## dissociative electron capture by Mg(SH)₂ in the gas phase giving Mg(SH) + SH⁻
PBE0-D3(BJ)//ωB97X-D3(BJ) results
remark: not checked against measurements
thermochemical threshold Eth(0 K): 1.25 eV

## the aqueous cleavage of the Si-N bond of Si(NHSiH3)(OSiH3)(OH)-NHSiH3 (a cluster model of silicon oxynitride) by HF2⁻, 3 further explicit waters, etchant at 1 mol/L, associative path
ωB97M-V/SMD//B3LYP-D4 results
remark: this method missed its lab check
electronic energy of TS3 (Si-N bond cleavage) relative to the separated reactants: -69.1 kJ mol⁻¹
E_elec(PC) rel. to isolated reactants: -110.1 kJ mol⁻¹

## single copper adatom on copper (111) with ruthenium on a quarter of the top-layer lattice sites
r2SCAN+rVV10 results
remark: this method missed its lab check on metal adatoms; the slab's magnetism may be an artefact; the added element's arrangement is assumed
adatom adsorption energy E_ads (gas-phase atom as zero, negative if bound): -3.235 eV

## (CH₃)₃CN* → CH₃C(CH₂)(CH₃)N* + H* on the Si-terminated tetragonal MoSi₂(112) surface
RPBE//rev-vdW-DF2 results
remark: not checked against measurements; the surface itself rearranges
reaction energy with each species adsorbed separately: -0.38 eV